| Compound | System | Functional | Remark | Result |
|---|---|---|---|---|
| (101)-oriented alpha-cristobalite SiO₂ with a silanol number of 4.9 OH/nm2 (all single silanols) | reaction Sn-O-H* + GaMe3 → Sn-O-GaMe2* + CH4 (next cycle's ligand exchange; following O-H* + SnCl4 → O-SnCl3* + HCl and then O-SnCl3* + H2O → O-SnCl2(OH)* + HCl and then O-SnCl2(OH)* + H2O → O-SnCl(OH)2* + HCl and then O-SnCl(OH)2* + H2O → O-Sn(OH)3* + HCl; the grafted Sn is bonded to one O and one OH of the surface), 1.63 nm² supercell | transition-state theory on rev-vdW-DF2//r2SCAN+rVV10 | r2SCAN+rVV10 missed its lab check on barriers; the starting surface has a lower form | log10 of the rate of crossing the barrier in s⁻¹ (from the gas at 1 Torr, per free site, 100 °C) 3.1; log10 of the rate of crossing the barrier in s⁻¹ (from the gas at 1 Torr, per free site, 200 °C) 2.5; log10 of the rate of crossing the barrier in s⁻¹ (from the gas at 1 Torr, per free site, 300 °C) 2.2; log10 of the rate of crossing the barrier in s⁻¹ (from the gas at 1 Torr, per free site, 400 °C) 2.0; log10 of the rate constant of crossing the barrier in s⁻¹ (from the adsorbed state, 100 °C) 4.8; log10 of the rate constant of crossing the barrier in s⁻¹ (from the adsorbed state, 200 °C) 6.4 |
| (2×1) Ge(100) with one hydrogen atom chemisorbed on each atom of the surface dimers | etch step (*Ge)2(*GeH)GeCl + HCl(g) → (*Ge)2GeCl2 + *GeH2 (HCl breaking the Ge-Ge dimer bond), 1.28 nm² surface cell | transition-state theory on rev-vdW-DF2//r2SCAN+rVV10 | r2SCAN+rVV10 missed its lab check on barriers | log10 of the rate of crossing the barrier in s⁻¹ (from the gas at 1 Torr, per free site, 25 °C) -14.7; log10 of the rate of crossing the barrier in s⁻¹ (from the gas at 1 Torr, per free site, 250 °C) -7.1; log10 of the rate of crossing the barrier in s⁻¹ (from the gas at 1 Torr, per free site, 600 °C) -2.9; log10 of the rate constant of crossing the barrier in s⁻¹ (from the adsorbed state, 25 °C) -9.6; log10 of the rate constant of crossing the barrier in s⁻¹ (from the adsorbed state, 250 °C) -0.2; log10 of the rate constant of crossing the barrier in s⁻¹ (from the adsorbed state, 600 °C) 4.8 |
| Cl-terminated Si₀.₅Ge₀.₅(100)-(2×1) with one Cl per dimer atom | etch step (*Si)2GeCl2 + HCl(g) → (*Si)GeCl3 + *SiH (HCl breaking the Ge-Si back bond; once the site has reacted with 1 HCl), cleavage of the 2.43 Å bond of the Ge initially coordinated by Cl at 2.17 and 2.19 Å and Si at 2.41 and 2.43 Å, cell area 1.22 nm² | transition-state theory on rev-vdW-DF2//r2SCAN+rVV10 | r2SCAN+rVV10 missed its lab check on barriers; includes the strain of a crowded layer; one random arrangement of the alloy | log10 of the rate of crossing the barrier in s⁻¹ (from the gas at 1 Torr, per free site, 25 °C) -20.5; log10 of the rate of crossing the barrier in s⁻¹ (from the gas at 1 Torr, per free site, 250 °C) -10.5; log10 of the rate of crossing the barrier in s⁻¹ (from the gas at 1 Torr, per free site, 600 °C) -5.1; log10 of the rate constant of crossing the barrier in s⁻¹ (from the adsorbed state, 25 °C) -14.6; log10 of the rate constant of crossing the barrier in s⁻¹ (from the adsorbed state, 250 °C) -3.6 |
| clean Si(111)-2×2 with adatoms | reaction Si3H8(g) → Si2H5* + SiH3* (dissociative adsorption; Si2H5 goes to the Si adatom and SiH3 to the Si rest atom) at an adatom and the nearest rest atom (bare Si and bare Si), 1.54 nm² supercell | transition-state theory on rev-vdW-DF2//r2SCAN+rVV10 | r2SCAN+rVV10 missed its lab check on barriers | log10 of the rate of crossing the barrier in s⁻¹ (from the gas at 1 Torr, per free site, 400 °C) 0.8; log10 of the rate of crossing the barrier in s⁻¹ (from the gas at 1 Torr, per free site, 600 °C) 0.9; log10 of the rate of crossing the barrier in s⁻¹ (from the gas at 1 Torr, per free site, 800 °C) 0.9; log10 of the rate of crossing the barrier in s⁻¹ (from the gas at 1 Torr, per free site, 1000 °C) 1.0; log10 of the rate constant of crossing the barrier in s⁻¹ (from the adsorbed state, 400 °C) 8.3; log10 of the rate constant of crossing the barrier in s⁻¹ (from the adsorbed state, 600 °C) 9.1 |
| β-Si₃N₄(0001) surface with 6.0 NH₂/nm² and 6.0 NH/nm² | reaction N-H* + TiBr4 → N-TiBr3* + HBr (first ligand exchange), 1.50 nm² supercell | transition-state theory on r2SCAN+rVV10 | this method missed its lab check on barriers; a lower path may exist | log10 of the rate of crossing the barrier in s⁻¹ (from the gas at 1 Torr, per free site, 100 °C) -0.2; log10 of the rate of crossing the barrier in s⁻¹ (from the gas at 1 Torr, per free site, 200 °C) -0.2; log10 of the rate of crossing the barrier in s⁻¹ (from the gas at 1 Torr, per free site, 300 °C) -0.2; log10 of the rate of crossing the barrier in s⁻¹ (from the gas at 1 Torr, per free site, 400 °C) -0.2; log10 of the rate constant of crossing the barrier in s⁻¹ (from an intermediate, 100 °C) 0.7; log10 of the rate constant of crossing the barrier in s⁻¹ (from an intermediate, 200 °C) 3.2 |
| InP(001)-2×2:H | reaction GaCl3(g) + H* → GaCl2* + HCl(g) (exchange with a surface group; the molecule's Cl atom bonds to the surface group's H atom, and the rest of the molecule stays on the surface) at a surface P atom, 1 H/dimer, cell area 1.39 nm² | transition-state theory on RPBE//r2SCAN+rVV10 | not checked against measurements; the products lie above the transition state; the saddle may be that of another motion | log10 of the rate of crossing the barrier in s⁻¹ (from the gas at 1 Torr, per free site, 550 °C) -1.4; log10 of the rate of crossing the barrier in s⁻¹ (from the gas at 1 Torr, per free site, 700 °C) -0.7; log10 of the rate constant of crossing the barrier in s⁻¹ (from the adsorbed state, 400 °C) 3.7; log10 of the rate constant of crossing the barrier in s⁻¹ (from the adsorbed state, 550 °C) 5.5; log10 of the rate constant of crossing the barrier in s⁻¹ (from the adsorbed state, 700 °C) 6.8 |
| otherwise H-terminated 3C-SiC(001)-(2×1) surface | reaction SiH3CH3(g) → SiH2CH3* + H* (dissociative adsorption) at the two atoms of one dimer (bare Si and bare Si), 1.52 nm² surface cell | transition-state theory on r2SCAN+rVV10 | this method missed its lab check on barriers | log10 of the rate of crossing the barrier in s⁻¹ (from the gas at 1 Torr, per free site, 1100 °C) 3.4; log10 of the rate of crossing the barrier in s⁻¹ (from the gas at 1 Torr, per free site, 1350 °C) 3.2; log10 of the rate of crossing the barrier in s⁻¹ (from the gas at 1 Torr, per free site, 1600 °C) 3.1; log10 of the rate constant of crossing the barrier in s⁻¹ (from the adsorbed state, 1100 °C) 12.0; log10 of the rate constant of crossing the barrier in s⁻¹ (from the adsorbed state, 1350 °C) 12.1; log10 of the rate constant of crossing the barrier in s⁻¹ (from the adsorbed state, 1600 °C) 12.2 |
| pristine (110) facet of rutile-phase SnO₂ | etch step CCl4(g) → CCl3 (near the surface, with no covalent bond to it) + Cl (on 1 Sn), where the CCl3 is held as a cation (CCl4 breaking its C-Cl bond), 1.29 nm² surface cell | transition-state theory on RPBE//r2SCAN+rVV10 | not checked against measurements; sensitive to the slab's thickness | log10 of the rate of crossing the barrier in s⁻¹ (from the gas at 1 Torr, per free site, 250 °C) -5.0; log10 of the rate of crossing the barrier in s⁻¹ (from the gas at 1 Torr, per free site, 600 °C) -2.2 |
| (-111) crystal plane of beta-phase ZrF₄, as a surface | ligand transfer F* + SiCl3(CH3) → Cl* + SiFCl2(CH3), which hands Cl to a top Zr atom (originally bonded to 6 F), 1.80 nm² surface cell | transition-state theory on HSE06-D3(BJ)//r2SCAN+rVV10 | r2SCAN+rVV10 missed its lab check on barriers | log10 of the rate of crossing the barrier in s⁻¹ (from the gas at 1 Torr, per free site, 150 °C) -4.8; log10 of the rate of crossing the barrier in s⁻¹ (from the gas at 1 Torr, per free site, 250 °C) -3.8; log10 of the rate of crossing the barrier in s⁻¹ (from the gas at 1 Torr, per free site, 350 °C) -3.2; log10 of the rate constant of crossing the barrier in s⁻¹ (from the adsorbed state, 150 °C) 0.0; log10 of the rate constant of crossing the barrier in s⁻¹ (from the adsorbed state, 250 °C) 2.3; log10 of the rate constant of crossing the barrier in s⁻¹ (from the adsorbed state, 350 °C) 3.8 |
| hydroxylated monoclinic ZrO₂(-111) surface bearing 4.5 bridging OH per nm² | reaction O-Zr(OMe)3* + H2O → O-Zr(OH)(OMe)2* + MeOH (co-reactant's ligand exchange; following O-H* + Zr(OMe)4 → O-Zr(OMe)3* + MeOH; the grafted Zr is bonded to two O of the surface), 1.33 nm² supercell | transition-state theory on RPBE//r2SCAN+rVV10 | r2SCAN+rVV10 missed its lab check on barriers; a higher saddle may lie on the way; the barrier may be largely the molecule's release from another site | log10 of the rate of crossing the barrier in s⁻¹ (from the gas at 1 Torr, per free site, 200 °C) -1.6; log10 of the rate of crossing the barrier in s⁻¹ (from the gas at 1 Torr, per free site, 300 °C) -1.0; log10 of the rate of crossing the barrier in s⁻¹ (from the gas at 1 Torr, per free site, 400 °C) -0.5; log10 of the rate constant of crossing the barrier in s⁻¹ (from the adsorbed state, 100 °C) 2.9; log10 of the rate constant of crossing the barrier in s⁻¹ (from the adsorbed state, 200 °C) 5.0; log10 of the rate constant of crossing the barrier in s⁻¹ (from the adsorbed state, 300 °C) 6.3 |
| bare zinc-blende ZnS(110) | etch step SF4(g) → F (on 1 Zn) + SF3 (on 1 S and 1 Zn) (SF4 breaking its S-F bond), 1.22 nm² surface cell | transition-state theory on rev-vdW-DF2//r2SCAN+rVV10 | not checked against measurements | log10 of the rate of crossing the barrier in s⁻¹ (from the gas at 1 Torr, per free site, 25 °C) -9.6; log10 of the rate of crossing the barrier in s⁻¹ (from the gas at 1 Torr, per free site, 250 °C) -5.0; log10 of the rate of crossing the barrier in s⁻¹ (from the gas at 1 Torr, per free site, 600 °C) -2.3; log10 of the rate constant of crossing the barrier in s⁻¹ (from the adsorbed state, 25 °C) -7.0; log10 of the rate constant of crossing the barrier in s⁻¹ (from the adsorbed state, 250 °C) 1.3; log10 of the rate constant of crossing the barrier in s⁻¹ (from the adsorbed state, 600 °C) 5.7 |
| C(100)-(2×1):H diamond, singly H-terminated dimer atoms | etch step H2O2(g) → H2O (near the surface, with no covalent bond to it) + O (on a further C and a further H), with the surface's C-H parted (the first reaction of H2O2 near the C-C back bond of (*C)2(*CH)CH), 1.01 nm² surface cell | transition-state theory on rev-vdW-DF2//r2SCAN+rVV10 | r2SCAN+rVV10 missed its lab check on barriers; another bond may react more easily; its electronic state is in doubt | log10 of the rate of crossing the barrier in s⁻¹ (from the gas at 1 Torr, per free site, 25 °C) -16.1; log10 of the rate of crossing the barrier in s⁻¹ (from the gas at 1 Torr, per free site, 250 °C) -8.0; log10 of the rate of crossing the barrier in s⁻¹ (from the gas at 1 Torr, per free site, 600 °C) -3.3; log10 of the rate constant of crossing the barrier in s⁻¹ (from the adsorbed state, 25 °C) -8.9; log10 of the rate constant of crossing the barrier in s⁻¹ (from the adsorbed state, 250 °C) 0.0 |
| bare AlN(10-10) surface | reaction H2 → H* + H* (dissociative adsorption), 0.93 nm² surface cell | transition-state theory on r2SCAN+rVV10 | this method missed its lab check on barriers | log10 of the rate of crossing the barrier in s⁻¹ (from the gas at 1 Torr, per free site, 300 °C) 5.3; log10 of the rate of crossing the barrier in s⁻¹ (from the gas at 1 Torr, per free site, 400 °C) 5.0 |
| hydroxylated anatase TiO2(001), with 4.7 terminal OH per nm² | reaction O-H* + GaMe3 → O-GaMe2* + CH4 (first ligand exchange), 1.28 nm² cell | transition-state theory on rev-vdW-DF2//r2SCAN+rVV10 | r2SCAN+rVV10 missed its lab check on barriers | log10 of the rate of crossing the barrier in s⁻¹ (from the gas at 1 Torr, per free site, 100 °C) 3.4; log10 of the rate of crossing the barrier in s⁻¹ (from the gas at 1 Torr, per free site, 200 °C) 2.5; log10 of the rate of crossing the barrier in s⁻¹ (from the gas at 1 Torr, per free site, 300 °C) 1.9; log10 of the rate of crossing the barrier in s⁻¹ (from the gas at 1 Torr, per free site, 400 °C) 1.5; log10 of the rate constant of crossing the barrier in s⁻¹ (from the adsorbed state, 100 °C) 7.8; log10 of the rate constant of crossing the barrier in s⁻¹ (from the adsorbed state, 200 °C) 8.7 |
| clean AlAs(110) | reaction H2Se(g) → SeH* + H* (dissociative adsorption; SeH goes to the Al atom and H to the As atom) at two bonded surface atoms (bare Al and bare As), 1.36 nm² cell | transition-state theory on rev-vdW-DF2//r2SCAN+rVV10 | r2SCAN+rVV10 missed its lab check on barriers | log10 of the rate of crossing the barrier in s⁻¹ (from the gas at 1 Torr, per free site, 400 °C) 4.4; log10 of the rate of crossing the barrier in s⁻¹ (from the gas at 1 Torr, per free site, 550 °C) 4.1; log10 of the rate of crossing the barrier in s⁻¹ (from the gas at 1 Torr, per free site, 700 °C) 3.9; log10 of the rate constant of crossing the barrier in s⁻¹ (from the adsorbed state, 400 °C) 8.1; log10 of the rate constant of crossing the barrier in s⁻¹ (from the adsorbed state, 550 °C) 9.0; log10 of the rate constant of crossing the barrier in s⁻¹ (from the adsorbed state, 700 °C) 9.7 |
| hydroxylated β-Ga₂O₃(010) with 5.8 terminal and 5.8 bridging OH/nm² | reaction OH* + N2H4 → NHNH2* + H2O (surface group's replacement), 1.37 nm² surface cell | transition-state theory on HSE06-D3(BJ)//r2SCAN+rVV10 | not checked against measurements; the barrier may be largely the molecule's release from another site; the products lie above the transition state | log10 of the rate of crossing the barrier in s⁻¹ (from the gas at 1 Torr, per free site, 300 °C) 3.3; log10 of the rate of crossing the barrier in s⁻¹ (from the gas at 1 Torr, per free site, 400 °C) 3.0; log10 of the rate constant of crossing the barrier in s⁻¹ (from the adsorbed state, 100 °C) -0.7; log10 of the rate constant of crossing the barrier in s⁻¹ (from the adsorbed state, 200 °C) 2.1; log10 of the rate constant of crossing the barrier in s⁻¹ (from the adsorbed state, 300 °C) 3.9; log10 of the rate constant of crossing the barrier in s⁻¹ (from the adsorbed state, 400 °C) 5.2 |